Within HSE06, a defect pair of an interstitial H atom and a missing B atom in c-boron nitride (charge -1, spin 1/2, about Cs symmetry, nucleus: B with 4 N at 1.52 to 1.58 Å, 1.52 Å from the atom with the most spin) (remark: in a test radical the isotropic part was over 25% off the all-electron value) is found to have an A(¹¹B) principal value (smallest in magnitude) of -14.0 MHz, a ¹¹B principal hyperfine component A2 (intermediate in magnitude) of -21.5 MHz, a largest-magnitude principal value of the ¹¹B hyperfine tensor of -22.3 MHz and a core spin-polarisation contribution to the ¹¹B Fermi contact term of 2.22 MHz.
B on Al's site next to Sc on Al's site in wurtzite AlN (P63mc) (charge +1, spin 1/2, about Cs symmetry, nucleus: B with 3 N at 1.48 to 1.53 Å, part of the defect, 2.77 Å from the atom with the most spin) was studied in HSE06 (remark: in a test radical the isotropic part was over 25% off the all-electron value), where its A(¹¹B) principal value (smallest in magnitude) equals -0.47 MHz, its ¹¹B principal hyperfine component A2 (intermediate in magnitude) equals -0.58 MHz, its largest-magnitude principal value of the ¹¹B hyperfine tensor equals 1.52 MHz and its core spin-polarisation contribution to the ¹¹B Fermi contact term equals 0.83 MHz.